DFT results

Compound; Space group; Case; Functional; Volume [Å³ per atom]
InHg2AgTeSe3; Cm; -; LC-ωPBE; 28.7
LaCdGa2Al; I-4m2; -; DFT (PBEsol); 20.8
LuBrI2; P2_1/m; under biaxial strain of -0.75% in the (010) plane; r2SCAN+D3(BJ); 36.3
SiSn; R-3m; uniaxial strain ∥ [0001]: +0.5%; DFT (PBEsol); 26.7
InLaSe2; R3m; -; HSE06 hybrid DFT; 32.4
NaLi2S9; Imm2; -; DFT (PBEsol); 19.8
ZnInGaSe2STe; P1; -; DFT (PBEsol); 26.1
Nb2LuLaO8; Cm; under biaxial strain of -1% in the (001) plane; r2SCAN meta-GGA; 13.2
BaMg2Cu2; I4/mmm; -0.75% uniaxial strain along [001]; DFT-LDA; 21.8
Al2Ta; Pmmn; -; r2SCAN+rVV10; 16.7
ZnMg3O4; Pmm2; -; r2SCAN meta-GGA; 11.0
MoYN3; Pmc2_1; -; r2SCANh; 12.9